Calculated properties

ordered Ba0.25Sr0.75O (space group No. 221) | AM05 | computed bandgap energy: 2.46 eV
Al5N2AsSb2 (space group No. 8) | r²SCAN | computed bandgap energy: 0.00 eV
L12 TaIr3 | WC | computed bandgap energy: 0.00 eV
LiIn2NbO6 (space group No. 146) | DD-r2SCANH | computed bandgap energy: 5.45 eV
tetragonal BaPbO3 | LDA (remark: doubtful: the gap is so narrow that the bands may be crossed or inverted) | computed bandgap energy: 0.05 eV
MgCd2SeTe2 (space group No. 44) | LDA | computed bandgap energy: 0.74 eV
Sr2MnZnO2S2 (space group No. 8) | HSE | computed bandgap energy: 3.19 eV
NaGaGeSe3S (space group No. 1) | B3LYP | computed bandgap energy: 3.23 eV
BiRhI6 (space group No. 5), ε_[100] = -2.25%, uniaxial | r2SCANh | computed bandgap energy: 1.81 eV
Sn2PbSi (space group No. 160) | optB86b-vdW | computed bandgap energy: 0.00 eV
MgO (space group No. 136) | DD-r2SCANH | computed bandgap energy: 7.00 eV [experiment: MgO (Fm-3m): band gap = 7.7 eV (approximate)]
C3BrN (space group No. 11), 2 GPa | HSE06+D3 | computed bandgap energy: 4.47 eV